Simulation summary

- Zr3CP (Cmcm, orthorhombic): PET-OMAD-S (machine-learned potential) minimum optical phonon frequency ω_min at the Γ point (imaginary modes negative) 127.2 1/cm
- CuNiSn8 (C222, orthorhombic): PET-OMat-S (machine-learned potential) minimum optical phonon frequency ω_min at the Γ point (imaginary modes negative) 43.18 1/cm
- NiAu2Sn4 (R-3m, rhombohedral): PBEsol minimum optical phonon frequency ω_min at the Γ point (imaginary modes negative) 37.75 1/cm
- ordered Cd0.75Hg0.25S0.5Te0.5 (Pmm2, orthorhombic): Stillinger-Weber (force field) minimum optical phonon frequency ω_min at the Γ point (imaginary modes negative) 50.26 1/cm
- FrCrTe2 (R-3m, rhombohedral): PBEsol minimum optical phonon frequency ω_min at the Γ point (imaginary modes negative) 44.61 1/cm
- Fe4Co5 (I4/mmm, tetragonal): MEAM (force field) minimum optical phonon frequency ω_min at the Γ point (imaginary modes negative) 70.63 1/cm
- FeRh4AuGa2 (P4/mmm, tetragonal): PBEsol minimum optical phonon frequency ω_min at the Γ point (imaginary modes negative) 102.1 1/cm
- La12Sn3Al (P4/mmm, tetragonal): PET-OMat-S (machine-learned potential) minimum optical phonon frequency ω_min at the Γ point (imaginary modes negative) 31.26 1/cm
- NiAg3O6 (Cmmm): CHGNet 0.3.0 (machine-learned potential) (remark: doubtful: it relaxed to a cell whose proportions differ from the given one's by over 8%) minimum optical phonon frequency ω_min at the Γ point (imaginary modes negative) 66.65 1/cm
- Sr2Au3ZnGa4 (P-4m2, tetragonal): PBEsol minimum optical phonon frequency ω_min at the Γ point (imaginary modes negative) 22.36 1/cm
- C18H10Cl2N2O4 (P21/c, monoclinic), under 6 GPa pressure: r²SCAN+D3(BJ) minimum optical phonon frequency ω_min at the Γ point (imaginary modes negative) 58.56 1/cm
- Mg6WO8 (Fm-3m, cubic): PBEsol minimum optical phonon frequency ω_min at the Γ point (imaginary modes negative) 174.2 1/cm
- LiNbIrAl (F-43m): PET-OMAD-S (machine-learned potential) minimum optical phonon frequency ω_min at the Γ point (imaginary modes negative) 181.4 1/cm
- TiCoIrAg (P4222, tetragonal): PET-OMat-S (machine-learned potential) minimum optical phonon frequency ω_min at the Γ point (imaginary modes negative) -47.02 1/cm
- Cr2Ru3Sn (P4/mmm, tetragonal): PBEsol minimum optical phonon frequency ω_min at the Γ point (imaginary modes negative) 68.13 1/cm
- Ti3Nb2Mo2 (C2/m, monoclinic): MACE-MPA-0 (machine-learned potential) minimum optical phonon frequency ω_min at the Γ point (imaginary modes negative) 108.4 1/cm
- parawollastonite-type CdSiO3, uniaxial [010] strain of +2%, laterally clamped: r2SCAN minimum optical phonon frequency ω_min at the Γ point (imaginary modes negative) 36.76 1/cm
- BaVAs2O8 (C2/m, monoclinic): CHGNet 0.3.0 (machine-learned potential) minimum optical phonon frequency ω_min at the Γ point (imaginary modes negative) 32.57 1/cm
- NiTiO3 (R3): rigid-ion Morse (force field) minimum optical phonon frequency ω_min at the Γ point (imaginary modes negative) 48.24 1/cm
- ordered Mg0.5Zn0.5Se0.75Te0.25 (C2, monoclinic): PET-OMAD-S (machine-learned potential) minimum optical phonon frequency ω_min at the Γ point (imaginary modes negative) 61.06 1/cm
- hcp Ni (P63/mmc, hexagonal): PBEsol minimum optical phonon frequency ω_min at the Γ point (imaginary modes negative) 142.3 1/cm
- Ni2AgRu4 (Imm2, orthorhombic): PET-OMat-S (machine-learned potential) minimum optical phonon frequency ω_min at the Γ point (imaginary modes negative) 74.22 1/cm
- W5Mo7 (P2/m): PBEsol minimum optical phonon frequency ω_min at the Γ point (imaginary modes negative) 118.5 1/cm, reflectance R at λ = 589 nm 59.30 %, refractive index n (λ = 193 nm) 0.962
- MgInAlSe4 (I-4): SevenNet-0 (machine-learned potential) minimum optical phonon frequency ω_min at the Γ point (imaginary modes negative) 62.77 1/cm